* HfPd$_6$Pt in P4/mmm, no. 123: r2SCAN main component V$_{zz}$ of the EFG tensor at Hf -7.58 ×10²¹ V/m², size of the Hf NMR quadrupolar coupling C$_Q$ 617 MHz, frequency of the uppermost Hf NQR line 132 MHz, main component V$_{zz}$ of the EFG tensor at Pt -2.80 ×10²¹ V/m², electric field gradient asymmetry η at the platinum nucleus 0.00
* Sc3PdAu2In3 in P-62m, 197Au Mössbauer spectrum: r2SCAN quadrupole splitting ΔE$_Q$ of Au 2.72 mm/s, main component V$_{zz}$ of the EFG tensor at Au 25.6 ×10²¹ V/m², electric field gradient asymmetry η at the gold nucleus 0.00
* CsTlHgBr$_4$ in P2$_1$/m, no. 11: r2SCAN+rVV10 main component V$_{zz}$ of the EFG tensor at Hg -12.3 ×10²¹ V/m², electric field gradient asymmetry η at the mercury nucleus 0.06, size of the Hg NMR quadrupolar coupling C$_Q$ 115 MHz, frequency of the uppermost Hg NQR line 57.6 MHz
* Ta$_3$N$_5$(001) [Cmcm] on top of ZnAs(001) [Pbca]: r2SCAN+rVV10 with HSE06 band edges E$_v$(Ta$_3$N$_5$) - E$_v$(ZnAs) -1.62 eV, E$_c$(Ta$_3$N$_5$) - E$_c$(ZnAs) -0.30 eV
* amorphous Sb5Se72Te23: r2SCAN with HSE06's shift calculated E$_{Tauc}$ 1.191 eV, n(1550 nm) 3.017
* Pd2As in Cmc21, electrons: HSE06+SOC Seebeck coefficient S at room temperature and doping concentration 1e+18 cm⁻³ -5 μV/K, Seebeck coefficient S at room temperature and doping concentration 1e+19 cm⁻³ -5 μV/K
* Rh$_6$Ir$_2$Cu in C2/m, no. 12: r2SCAN main component V$_{zz}$ of the EFG tensor at Ir -3.96 ×10²¹ V/m², electric field gradient asymmetry η at the iridium nucleus 0.58, size of the Ir NMR quadrupolar coupling C$_Q$ 78.1 MHz, frequency of the uppermost Ir NQR line 41.2 MHz
* Sr2AlMoO6 in I4/mmm: r2SCAN+U single-axis rms displacement u$_{rms}$ (Sr, 298 K) 0.077 angstrom, single-axis rms displacement u$_{rms}$ (Al, 298 K) 0.058 angstrom, single-axis rms displacement u$_{rms}$ (Mo, 298 K) 0.051 angstrom, single-axis rms displacement u$_{rms}$ (O, 298 K) 0.084 angstrom